1. CuNiSrZn (space group R3m): r²SCAN near-Fermi-level density of states (DOS, window half-width ≈ 0.2 eV) 0.488 states/eV per atom, average electron speed at the Fermi level 5.170 10⁵ m/s